Compound & Space group & System & Method & Remark & Result \\
\hline
Pm-3n V3Sn(111) on Fm-3m Cs2ZrCl6(111) & - & - & r²SCAN+rVV10 & - & shortest distance across the interface 2.38 Å; interfacial dipole energy 0.560 eV \\
P42/nmc Zn3P2(100) on Fm-3m MgSe(100), fit 2 & - & - & r²SCAN+rVV10 with HSE06 band edges & - & VBO (Zn$_3$P$_2$ − MgSe) 1.40 eV; CBO (Zn$_3$P$_2$ − MgSe) 0.0383 eV \\
rhombohedral MgPdF$_6$(0001) with a hexagonal BN(0001) overlayer & - & - & r²SCAN+rVV10 with HSE06 band edges & - & VBO (BN − MgPdF$_6$) 3.31 eV; CBO (BN − MgPdF$_6$) 4.59 eV \\
InAs$_{1-x}$P$_x$ (x = 0.1875)/MgSe heterostructure (substrate: CdS$_{0.75}$Te$_{0.25}$(110)) & - & - & HSE06 + spin-orbit coupling & - & VBO (InAs$_{0.8125}$P$_{0.1875}$ − MgSe) 1.74 eV; computed band gap of InAs$_{0.8125}$P$_{0.1875}$ 0.496 eV; computed band gap of MgSe 3.36 eV \\
cubic SrF$_2$(111) with a rhombohedral AlF$_3$(01$\bar{1}$2) overlayer & - & - & r²SCAN+rVV10 with HSE06 band edges & - & VBO (AlF$_3$ − SrF$_2$) -2.34 eV; CBO (AlF$_3$ − SrF$_2$) -0.660 eV \\
monoclinic ZrSe$_3$(001) covered by cubic Laves phase YRh$_2$(110) & - & - & r²SCAN+rVV10 & this method failed a lab check: work of separation & work of separation 2.05 J m-2 \\
cubic PtP$_2$(100) covered by tetragonal BaTe$_3$(001) & - & - & r²SCAN+rVV10 & - & work of separation 1.12 J m-2; shortest distance across the interface 2.52 Å; interfacial dipole energy -0.0353 eV \\
cubic CdSe(100) with a cubic Hg$_3$S$_2$Cl$_2$(100) overlayer & - & - & r²SCAN+rVV10 with HSE06 band edges & - & VBO (Hg$_3$S$_2$Cl$_2$ − CdSe) -1.34 eV; CBO (Hg$_3$S$_2$Cl$_2$ − CdSe) 0.344 eV \\
hexagonal Ti$_2$AlC(0001) covered by hexagonal VP(10$\bar{1}$0) & - & - & r²SCAN+rVV10 & - & work of separation 3.84 J m-2; shortest distance across the interface 2.30 Å; contact potential difference 0.100 eV \\
CsCl-type TbMg(100)/tetragonal Cu$_2$ZnSnSe$_4$(100) Schottky contact & - & - & r²SCAN+rVV10 with HSE06 band edges & this method failed a lab check: a barrier's change between two metals on one substrate; 4f levels left out & electron barrier height 0.262 eV; hole barrier height 0.501 eV \\
Au(100) grown on BaNiO3(10-10) & - & - & r²SCAN+rVV10 & this method failed a lab check: work of separation & work of separation 0.566 J m-2 \\
Cu$_{27}$Ag$_{13}$ & P1, #1 & (01$\bar{1}$) facet & r²SCAN & - & surface energy σ 1.32 J m-2 \\
tetragonal CuInS$_2$(101) covered by trigonal Ag$_2$F(10$\bar{1}$0) & - & - & r²SCAN+rVV10 & this method failed a lab check: work of separation & work of separation 1.23 J m-2 \\
ZnMoN$_2$ & P6$_3$mc, #186 & - & r²SCAN & - & relative mass increase Δm/m$_0$ for the first Cu uptake step 6.7 % \\
Cr$_3$Ge/SiGe(001) & - & - & r²SCAN with HSE06 band edges & - & electron barrier height 0.679 eV; hole barrier height 0.355 eV \\
F-43m YNiSb(100) on Fd-3m Si(100), fit 2 & - & - & r²SCAN+rVV10 with HSE06 band edges & - & VBO (YNiSb − Si) 0.409 eV; CBO (YNiSb − Si) -0.306 eV \\